Crystal  Space group  Case  Method  Remark  Result
4H-CSi  -  Si self-interstitial (Si<sub>i</sub>), 4H polytype, charge +3, spin 1/2, about C3v symmetry, nucleus: Si with 3 C at 1.83 Å and 6 Si at 2.36 to 2.37 Å, part of the defect and with the most spin  r²SCAN on HSE06 geometries  this charge is never the stable one  net spin on the atom (in its Voronoi cell) 0.344 electrons
beta-N<sub>4</sub>Si<sub>3</sub>  -  P substitutional on N (P<sub>N</sub>), charge +1, spin 1/2, on the N site with 3 Si at a mean 1.73 Å, about C3h symmetry, nucleus: Si with 3 N at 1.70 to 1.71 Å and 1 P at 2.12 Å, 2.12 Å from the atom with the most spin, mean of 3 alike  HSE06  this charge is never the stable one  net spin on the atom (in its Voronoi cell) 0.010 electrons; net s spin on the atom (in its PAW sphere) -0.002 electrons; net p spin on the atom (in its PAW sphere) -0.006 electrons; net d spin on the atom (in its PAW sphere) 0.004 electrons
monoclinic HfO<sub>2</sub>  -  Cr substitutional on Hf (Cr<sub>Hf</sub>), charge -2, spin 2, about C1 symmetry, nucleus: Cr with 4 O at 1.98 to 2.13 Å, part of the defect and with the most spin  DD-PBE0 on HSE06 geometries  -  net spin on the atom (in its Voronoi cell) 3.703 electrons
diamond cubic Si  Fd-3m  O-Au pair (O<sub>i</sub>–Au<sub>Si</sub>), charge 0, spin 1/2, about Cs symmetry, nucleus: Si with 4 Si at 2.36 Å, 3.83 Å from the atom with the most spin, mean of 2 alike  DD-PBE0 on HSE06 geometries  -  net spin on the atom (in its Voronoi cell) 0.033 electrons
zinc-blende Si<sub>0.5</sub>Ge<sub>0.5</sub>  -  vacancy-B pair (V<sub>Si</sub>–B<sub>Ge</sub>), an ordered alloy, charge -1, spin 1, about C3v symmetry, nucleus: Si with 4 Ge at 2.40 to 2.41 Å, 6.17 Å from the atom with the most spin, mean of 3 alike  r²SCAN on HSE06 geometries  the ground state is unsure  net spin on the atom (in its Voronoi cell) 0.012 electrons
quartz (O<sub>2</sub>Si)  P3<sub>2</sub>21  P-As pair (P<sub>Si</sub>–As<sub>Si</sub>), charge +1, spin 1/2, about C1 symmetry, nucleus: Si with 4 O at 1.60 to 1.64 Å, 3.19 Å from the atom with the most spin  r²SCAN on HSE06 geometries  this charge is never the stable one  net spin on the atom (in its Voronoi cell) 0.007 electrons
monoclinic ZrO2  P21/c  Ti on Zr's site, charge -2, spin 1, about C1 symmetry, nucleus: Ti with 7 O at 2.15 to 2.35 Å, part of the defect and with the most spin  DD-PBE0 on HSE06 geometries  -  net spin on the atom (in its Voronoi cell) 1.550 electrons
bixbyite O<sub>3</sub>Y<sub>2</sub>  -  F substitutional on O (F<sub>O</sub>), charge 0, spin 1/2, about C1 symmetry, nucleus: F with 4 Y at 2.33 to 2.60 Å, part of the defect, 2.6 Å from the atom with the most spin  r²SCAN on HSE06 geometries  this charge is never the stable one  net spin on the atom (in its Voronoi cell) 0.009 electrons